Simulation summary

| formula | symmetry | case | theory | result |
|---|---|---|---|---|
| Al8Cr | I4/mmm, No. 139 | neutral interstitial hydrogen, 27-site supercell | hybrid DFT (HSE06) | electronic DOS in a window of about ±0.4 eV centered on the Fermi energy 0.348 states/eV per atom; near-EF spin polarization 4.88 %; net magnetic moment of the simulation cell (spin only) 11.61 Bohr magnetons; maximum local spin moment 3.636 Bohr magnetons |
| Zr3B4 | Immm, No. 71 | neutral interstitial hydrogen, 35-site supercell | rev-vdW-DF2 | electronic DOS in a window of about ±0.4 eV centered on the Fermi energy 0.391 states/eV per atom |
| Al3Ru4Mo | I4/mmm, No. 139 | neutral ruthenium on the molybdenum site, 32-site supercell | DFT (LDA) | electronic DOS in a window of about ±0.4 eV centered on the Fermi energy 0.605 states/eV per atom |
| AlNi7 | Fm-3m, No. 225 | - | DFT (LDA) | electronic DOS in a window of about ±0.4 eV centered on the Fermi energy 1.385 states/eV per atom; near-EF spin polarization -29.92 %; maximum local spin moment 0.384 Bohr magnetons |
| Al3Ti4 | Cmmm, No. 65 | neutral titanium vacancy (15-fold site), 28-site supercell | DFT-PBEsol | electronic DOS in a window of about ±0.4 eV centered on the Fermi energy 0.795 states/eV per atom |
| AuCu2InSn4 | P-3m1 | - | SCAN | electronic DOS in a window of about ±0.4 eV centered on the Fermi energy 0.398 states/eV per atom |
| Al2CuNi | Fm-3m, No. 225 | substitutional gold impurity at the copper site, 1 of 8 replaced | HISS | electronic DOS in a window of about ±0.4 eV centered on the Fermi energy 0.169 states/eV per atom |
| Sn2IrRhBa | P4/nmm, No. 129 | substitutional silver impurity at the rhodium site, 10% Ag substitution | DFT (r2SCAN) | electronic DOS in a window of about ±0.4 eV centered on the Fermi energy 0.640 states/eV per atom |